Computed values

Q: What does rev-vdW-DF2 give for adsorbed RhCl on Rh(100)?
A: The q_ads (Bader) is -0.16 e, the change in work function due to adsorption of one adsorbate per 1.16 nm² is 0.42 eV and the highest unscaled harmonic adsorbate frequency ω_max is 393 cm⁻¹.

Q: What does rev-vdW-DF2 give for adsorbed CHC(C)CHO on Ir(100)?
A: The q_ads (Bader) is -0.53 e, the change in work function due to adsorption of one adsorbate per 1.19 nm² is 0.13 eV and the highest unscaled harmonic adsorbate frequency ω_max is 3048 cm⁻¹.

Q: What does rev-vdW-DF2 give for NH2NH adsorbed on Mo(110) precovered with 3.6 PF3 per nm² (1.12 nm² cell)?
A: The q_ads (Bader) is -0.39 e, the ΔΦ (after minus before adsorption) is -0.24 eV and the highest unscaled harmonic adsorbate frequency ω_max is 3351 cm⁻¹.